HSE06+D3 predicts that a nanosheet of scandium sesquiselenide [R-3m] (1 layer) has a theoretical lowest direct band-gap energy E_dir of 3.017 eV. When bulk Sc2Se3 (Fddd) is measured, the band gap is 2.13 eV.
WC predicts that the GaAlBAs3(010) surface [Cm] (9.4 Å film) has a theoretical lowest direct band-gap energy E_dir of 0.982 eV.
PBEsol predicts that Be2Zn3SSe4 [I-4m2] has a theoretical lowest direct band-gap energy E_dir of 1.895 eV.
HSE06 predicts that the Al2MoO6(001) surface [P42/mnm] (4.3 Å film) has a theoretical lowest direct band-gap energy E_dir of 3.406 eV.